DFT results

Task: estimate the r2SCAN+rVV10 result for RhV2S6 (C2/m).
Answer: mean net atomic charge of Rh from Bader analysis 0.33 e, mean net atomic charge of V from Bader analysis 1.56 e and mean net atomic charge of S from Bader analysis -0.57 e

Q: What does r2SCAN give for PtPdMg4La2 (No. 38)?
A: The mean net atomic charge of La from Bader analysis is 1.20 e, the mean net atomic charge of Mg from Bader analysis is 0.98 e, the mean net atomic charge of Pd from Bader analysis is -3.02 e and the mean net atomic charge of Pt from Bader analysis is -3.30 e.

Q: What does r2SCAN+rVV10 give for Ba2Hf3Se8 (C2/m)?
A: The mean net atomic charge of Ba from Bader analysis is 1.48 e, the mean net atomic charge of Hf from Bader analysis is 2.13 e and the mean net atomic charge of Se from Bader analysis is -1.17 e.

Q: What does r2SCAN give for TiYBa2O6 (No. 225)?
A: The mean net atomic charge of Ba from Bader analysis is 1.58 e, the mean net atomic charge of Y from Bader analysis is 2.18 e, the mean net atomic charge of Ti from Bader analysis is 2.36 e and the mean net atomic charge of O from Bader analysis is -1.28 e.

Q: What does r2SCAN give for SnMoHf2 (No. 123)?
A: The mean net atomic charge of Hf from Bader analysis is 1.08 e, the mean net atomic charge of Mo from Bader analysis is -1.03 e and the mean net atomic charge of Sn from Bader analysis is -1.12 e.

Task: estimate the r2SCAN+rVV10 result for C18H12CuN2O2 (No. 14).
Answer: mean net atomic charge of N from Bader analysis -1.33 e, mean net atomic charge of H from Bader analysis 0.07 e, mean net atomic charge of Cu from Bader analysis 1.14 e, mean net atomic charge of C from Bader analysis 0.17 e and mean net atomic charge of O from Bader analysis -1.20 e

Task: estimate the r2SCAN result for AlZnIr2Co2Zr2 (No. 115).
Answer: mean net atomic charge of Zr from Bader analysis 1.65 e, mean net atomic charge of Co from Bader analysis -0.42 e, mean net atomic charge of Ir from Bader analysis -2.22 e, mean net atomic charge of Zn from Bader analysis 0.23 e and mean net atomic charge of Al from Bader analysis 1.76 e

Q: What does r2SCAN+rVV10 give for ZnScInSe3 (P21/m)?
A: The mean net atomic charge of Zn from Bader analysis is 0.74 e, the mean net atomic charge of Sc from Bader analysis is 1.79 e, the mean net atomic charge of In from Bader analysis is 0.67 e and the mean net atomic charge of Se from Bader analysis is -1.07 e.

Q: What does r2SCAN give for GaIn3Au4 (No. 13)?
A: The mean net atomic charge of Au from Bader analysis is -0.73 e, the mean net atomic charge of In from Bader analysis is 0.75 e and the mean net atomic charge of Ga from Bader analysis is 0.65 e.

Q: What does r2SCAN give for Mg5Pt4Ge (P4/mmm)?
A: The mean net atomic charge of Mg from Bader analysis is 1.62 e, the mean net atomic charge of Pt from Bader analysis is -1.73 e and the mean net atomic charge of Ge from Bader analysis is -1.19 e.

Q: What does r2SCAN+U give for RhMnLi4O6 (No. 5)?
A: The mean net atomic charge of Li from Bader analysis is 0.90 e, the mean net atomic charge of Mn from Bader analysis is 1.98 e, the mean net atomic charge of Rh from Bader analysis is 1.57 e and the mean net atomic charge of O from Bader analysis is -1.19 e.

Q: What does r2SCAN+rVV10 give for KCdUTe3 (P21/m)?
A: The mean net atomic charge of K from Bader analysis is 0.82 e, the mean net atomic charge of Cd from Bader analysis is 0.49 e, the mean net atomic charge of U from Bader analysis is 1.70 e and the mean net atomic charge of Te from Bader analysis is -1.00 e.